DFT results

HSE06 on r2SCAN geometries run on In-Ga-Zn oxide (amorphous, 3:2:1 metal atomic ratio), O atom (bonded to 2 In and 2 Ga; 3.85 Å from the defect) at an O vacancy holding one H (charge -1; as H on metal; the missing O was bonded to 2 In and 1 Ga; nearest metals Ga at 1.7 Å, In at 1.8 Å, In at 2.2 Å, Ga at 3.1 Å and Ga at 3.4 Å) (remark: such values missed their lab check; a learned potential made the glass; it may ionize in a larger cell; metals trap two of the electrons, and in HSE06 such forms are almost never as stable as charge +1) finished: C_Q (e²qQ/h) of ¹⁷O = -2.11 MHz
HSE06 on r2SCAN geometries run on In-Ga-Zn oxide (amorphous, 4:1:1 metal atomic ratio), O atom (bonded to 1 In and 2 Ga; 2.88 Å from the defect) at an O vacancy (charge 0; the missing O was bonded to 2 In and 1 Ga; nearest metals Ga at 1.6 Å, In at 1.8 Å, In at 2.5 Å, In at 3.3 Å and In at 3.5 Å) (remark: such values missed their lab check; a learned potential made the glass) finished: C_Q (e²qQ/h) of ¹⁷O = 5.10 MHz
LAK on r2SCAN geometries run on amorphous oxide of In and Zn in the atomic ratio 1:1, O atom (bonded to 2 In and 1 Zn; 3.21 Å from the defect) at interstitial H (charge +1; as a hydroxyl; nearest metals Zn at 2.2 Å, In at 2.6 Å, In at 2.7 Å, In at 2.7 Å and In at 2.9 Å) (remark: such values missed their lab check; a learned potential made the glass) finished: C_Q (e²qQ/h) of ¹⁷O = 2.47 MHz
HSE06 on r2SCAN geometries run on low-density a-InGaZnO4 model with ρ = 5.53 g·cm⁻³, O atom (bonded to 1 In, 1 Ga and 1 Zn; 1.64 Å from the defect) at interstitial H (charge +1; as a hydroxyl; nearest metals Ga at 2.3 Å, Zn at 2.3 Å, Zn at 2.7 Å, Ga at 2.8 Å and In at 3.0 Å) (remark: such values missed their lab check; a learned potential made the glass) finished: C_Q (e²qQ/h) of ¹⁷O = 3.92 MHz
DFT-r2SCAN run on amorphous oxide of In and Ga in the atomic ratio 2:1, O atom (bonded to 3 In at 2.08 to 2.23 Å), quenched, defect-free, sample ID 5 (remark: such values missed their lab check; a learned potential made the glass) finished: C_Q (e²qQ/h) of ¹⁷O = 2.00 MHz, electric field gradient asymmetry parameter = 0.44
DFT-r2SCAN run on amorphous oxide of In and Ga in the atomic ratio 1:2, O atom (bonded to 4 In; 3.05 Å from the defect) at an O vacancy (charge +2; the missing O was bonded to 1 In and 3 Ga; nearest metals Ga at 1.8 Å, Ga at 2.3 Å, In at 2.8 Å, Ga at 3.2 Å and Ga at 3.5 Å) (remark: such values missed their lab check; a learned potential made the glass) finished: C_Q (e²qQ/h) of ¹⁷O = 4.12 MHz, electric field gradient asymmetry parameter = 0.07
HSE06 on r2SCAN geometries run on In-Ga-Zn oxide (amorphous, 3:1:2 metal atomic ratio), O atom (bonded to 3 In and 1 Zn; 3.00 Å from the defect) at interstitial H (charge +1; as a hydroxyl; nearest metals In at 2.5 Å, Ga at 2.5 Å, In at 2.6 Å, In at 2.7 Å and Zn at 2.8 Å) (remark: such values missed their lab check; a learned potential made the glass) finished: C_Q (e²qQ/h) of ¹⁷O = -2.59 MHz
DFT-r2SCAN run on amorphous oxide of In and Zn in the atomic ratio 2:1, O atom (bonded to 4 In; 3.67 Å from the defect) at an O vacancy (charge 0; the missing O was bonded to 1 In and 2 Zn; nearest metals Zn at 1.7 Å, In at 1.8 Å, Zn at 2.4 Å, In at 3.5 Å and In at 3.5 Å) (remark: such values missed their lab check; a learned potential made the glass; includes a lasting rearrangement of the glass) finished: C_Q (e²qQ/h) of ¹⁷O = -2.45 MHz, electric field gradient asymmetry parameter = 0.67
LAK on r2SCAN geometries run on amorphous In-Ga oxide (In:Ga = 1:5), O atom (bonded to 2 In and 1 Ga; 3.54 Å from the defect) at an O vacancy holding two H (charge +2; as one H on metal and a hydroxyl; the missing O was bonded to 1 In and 2 Ga; nearest metals Ga at 1.8 Å, Ga at 1.9 Å, In at 2.5 Å, Ga at 3.2 Å and Ga at 3.6 Å) (remark: such values missed their lab check; a learned potential made the glass) finished: C_Q (e²qQ/h) of ¹⁷O = 5.67 MHz
DFT-r2SCAN run on In-Ga-Zn oxide (amorphous, 1:3:6 metal atomic ratio), O atom (bonded to 1 In and 2 Zn at 1.93 to 2.00 Å), quenched, defect-free, sample ID 8 (remark: such values missed their lab check; a learned potential made the glass) finished: C_Q (e²qQ/h) of ¹⁷O = 4.97 MHz, electric field gradient asymmetry parameter = 0.81
HSE06 on r2SCAN geometries run on In-Ga-Zn oxide (amorphous, 3:1:1 metal atomic ratio), O atom (bonded to 2 In and 2 Zn at 1.91 to 2.20 Å), quenched, defect-free, sample ID 8 (remark: such values missed their lab check; a learned potential made the glass) finished: C_Q (e²qQ/h) of ¹⁷O = 2.91 MHz
LAK on r2SCAN geometries run on amorphous oxide of In and Zn in the atomic ratio 1:2, O atom (bonded to 1 In and 3 Zn; 3.50 Å from the defect) at an O vacancy (charge +2; the missing O was bonded to 5 Zn; nearest metals Zn at 2.0 Å, Zn at 2.1 Å, Zn at 2.1 Å, Zn at 2.5 Å and Zn at 2.5 Å) (remark: such values missed their lab check; a learned potential made the glass; includes a lasting rearrangement of the glass) finished: C_Q (e²qQ/h) of ¹⁷O = 1.67 MHz
DFT-r2SCAN run on amorphous In-Ga-Zn oxide (In:Ga:Zn = 2:3:1), O atom (bonded to 1 In and 2 Ga; 2.81 Å from the defect) at an O vacancy holding two H (charge +2; as one H on metal and a hydroxyl; the missing O was bonded to 2 In and 1 Ga; nearest metals Ga at 1.8 Å, In at 2.1 Å, In at 2.5 Å, Ga at 2.9 Å and Zn at 3.1 Å) (remark: such values missed their lab check; a learned potential made the glass) finished: C_Q (e²qQ/h) of ¹⁷O = 5.73 MHz, electric field gradient asymmetry parameter = 0.11
DFT-r2SCAN run on amorphous oxide of In and Zn in the atomic ratio 1:3, O atom (bonded to 4 Zn at 1.91 to 1.99 Å), quenched, defect-free, sample ID 7 (remark: such values missed their lab check; a learned potential made the glass) finished: C_Q (e²qQ/h) of ¹⁷O = 2.98 MHz, electric field gradient asymmetry parameter = 0.51
HSE06 on r2SCAN geometries run on amorphous oxide of Ga and Zn in the atomic ratio 1:2, O atom (bonded to 1 Ga and 3 Zn; 3.38 Å from the defect) at an O vacancy (charge 0; the missing O was bonded to 3 Ga; nearest metals Ga at 1.4 Å, Ga at 1.7 Å, Ga at 2.4 Å, Zn at 3.4 Å and Zn at 3.7 Å) (remark: such values missed their lab check; a learned potential made the glass; includes a lasting rearrangement of the glass; the sign means little, as η is near 1) finished: C_Q (e²qQ/h) of ¹⁷O = -3.39 MHz
LAK on r2SCAN geometries run on In-Ga-Zn oxide (amorphous, 1:4:1 metal atomic ratio), O atom (bonded to 2 In and 1 Ga; 3.80 Å from the defect) at interstitial H (charge +1; as a hydroxyl; nearest metals Ga at 2.3 Å, Ga at 2.6 Å, In at 2.7 Å, Zn at 3.0 Å and Ga at 3.2 Å) (remark: such values missed their lab check; a learned potential made the glass) finished: C_Q (e²qQ/h) of ¹⁷O = 5.25 MHz
DFT-r2SCAN run on amorphous oxide of In and Zn in the atomic ratio 1:5, O atom (bonded to 1 In and 4 Zn; 2.50 Å from the defect) at an O vacancy holding one H (charge -1; as H on metal; the missing O was bonded to 4 Zn; nearest metals Zn at 1.7 Å, Zn at 1.8 Å, Zn at 1.9 Å, Zn at 2.1 Å and Zn at 3.2 Å) (remark: such values missed their lab check; a learned potential made the glass; it may ionize in a larger cell; metals trap two of the electrons, and in HSE06 such forms are almost never as stable as charge +1) finished: C_Q (e²qQ/h) of ¹⁷O = -1.85 MHz, electric field gradient asymmetry parameter = 0.64
HSE06 on r2SCAN geometries run on amorphous oxide of Ga and Zn in the atomic ratio 2:1, O atom (bonded to 2 Ga; 2.91 Å from the defect) at an O vacancy with two H 3.4 and 5.8 Å away (charge +2; as one H on metal and a hydroxyl; the missing O was bonded to 2 Ga and 1 Zn; the metals nearest to the vacant site are Ga at 1.7 Å, Ga at 2.0 Å, Zn at 2.2 Å, Ga at 3.3 Å and Zn at 3.4 Å) (remark: such values missed their lab check; a learned potential made the glass; includes a lasting rearrangement of the glass) finished: C_Q (e²qQ/h) of ¹⁷O = -5.47 MHz
LAK on r2SCAN geometries run on amorphous Ga2O3, O atom (bonded to 3 Ga; 2.43 Å from the defect) at interstitial H (charge +1; as a hydroxyl; nearest metals Ga at 2.4 Å, Ga at 2.5 Å, Ga at 2.5 Å, Ga at 2.6 Å and Ga at 3.0 Å) (remark: such values missed their lab check; a learned potential made the glass) finished: C_Q (e²qQ/h) of ¹⁷O = 3.98 MHz
DFT-r2SCAN run on In-Ga-Zn oxide (amorphous, 1:2:1 metal atomic ratio), O atom (bonded to 2 Ga and 1 Zn at 1.83 to 1.95 Å), quenched, defect-free, sample ID 5 (remark: such values missed their lab check; a learned potential made the glass) finished: C_Q (e²qQ/h) of ¹⁷O = 4.68 MHz, electric field gradient asymmetry parameter = 0.55
LAK on r2SCAN geometries run on In-Ga-Zn oxide (amorphous, 5:1:6 metal atomic ratio), O atom (bonded to 1 In and 3 Zn; 3.12 Å from the defect) at an O vacancy holding two H (charge 0; as two H on metals; the missing O was bonded to 4 Zn; nearest metals Zn at 1.9 Å, Zn at 1.9 Å, Zn at 1.9 Å, Zn at 2.2 Å and Ga at 3.5 Å) (remark: such values missed their lab check; a learned potential made the glass) finished: C_Q (e²qQ/h) of ¹⁷O = -1.31 MHz
LAK on r2SCAN geometries run on amorphous Ga-Zn oxide (Ga:Zn = 5:1), O atom (bonded to 2 Ga and 2 Zn; 2.63 Å from the defect) at an O vacancy with one H 2.4 Å away (charge -1; as H on metal; the missing O was bonded to 2 Ga and 1 Zn; the metals nearest to the vacant site are Ga at 1.5 Å, Zn at 1.7 Å, Ga at 2.1 Å, Ga at 2.6 Å and Ga at 2.9 Å) (remark: such values missed their lab check; a learned potential made the glass; metals trap two of the electrons) finished: C_Q (e²qQ/h) of ¹⁷O = -3.31 MHz
DFT-r2SCAN run on amorphous In2O3, O atom (bonded to 3 In; 3.33 Å from the defect) at interstitial H (charge -1; as a hydroxyl; nearest metals In at 2.6 Å, In at 2.7 Å, In at 2.8 Å, In at 3.5 Å and In at 3.6 Å) (remark: such values missed their lab check; a learned potential made the glass; the structure isn't a minimum in HSE06; it may ionize in a larger cell; metals trap two of the electrons, and in HSE06 such forms are almost never as stable as charge +1; includes a lasting rearrangement of the glass) finished: C_Q (e²qQ/h) of ¹⁷O = 4.95 MHz, electric field gradient asymmetry parameter = 0.17
DFT-r2SCAN run on amorphous In-Zn oxide (In:Zn = 5:1), O atom (bonded to 3 In and 1 Zn; 3.40 Å from the defect) at an O vacancy holding two H (charge +2; as one H on metal and a hydroxyl; the missing O was bonded to 3 In; nearest metals In at 1.9 Å, In at 2.2 Å, In at 2.7 Å, In at 3.1 Å and In at 3.3 Å) (remark: such values missed their lab check; a learned potential made the glass) finished: C_Q (e²qQ/h) of ¹⁷O = -2.14 MHz, electric field gradient asymmetry parameter = 0.53
HSE06 on r2SCAN geometries run on amorphous oxide of In and Ga in the atomic ratio 1:1, O atom (bonded to 1 In and 2 Ga; 2.89 Å from the defect) at interstitial H (charge -1; as a hydroxyl; nearest metals In at 2.4 Å, Ga at 2.4 Å, Ga at 2.5 Å, Ga at 2.8 Å and Ga at 3.1 Å) (remark: such values missed their lab check; a learned potential made the glass; it may ionize in a larger cell; metals trap two of the electrons, and in HSE06 such forms are almost never as stable as charge +1) finished: C_Q (e²qQ/h) of ¹⁷O = 4.41 MHz
DFT-r2SCAN run on In-Ga-Zn oxide (amorphous, 2:1:2 metal atomic ratio), O atom (bonded to 1 In, 2 Ga and 1 Zn at 1.92 to 2.35 Å), quenched, defect-free, sample ID 5 (remark: such values missed their lab check; a learned potential made the glass) finished: C_Q (e²qQ/h) of ¹⁷O = 2.42 MHz, electric field gradient asymmetry parameter = 0.45
LAK on r2SCAN geometries run on In-Ga-Zn oxide (amorphous, 1:1:2 metal atomic ratio), O atom (bonded to 2 In and 2 Zn; 3.54 Å from the defect) at an O vacancy (charge +2; the missing O was bonded to 1 Ga and 3 Zn; nearest metals Zn at 2.1 Å, Zn at 2.3 Å, Ga at 2.9 Å, Zn at 2.9 Å and Zn at 3.4 Å) (remark: such values missed their lab check; a learned potential made the glass) finished: C_Q (e²qQ/h) of ¹⁷O = 1.63 MHz
DFT-r2SCAN run on In-Ga-Zn oxide (amorphous, 10:1:1 metal atomic ratio), O atom (bonded to 3 In and 1 Zn; 3.33 Å from the defect) at interstitial H (charge -1; as H on metal; nearest metals In at 1.7 Å, Zn at 2.2 Å, Ga at 3.0 Å, In at 3.1 Å and In at 3.5 Å) (remark: such values missed their lab check; a learned potential made the glass; usually not the lowest form at this charge; includes a lasting rearrangement of the glass) finished: C_Q (e²qQ/h) of ¹⁷O = 2.42 MHz, electric field gradient asymmetry parameter = 0.24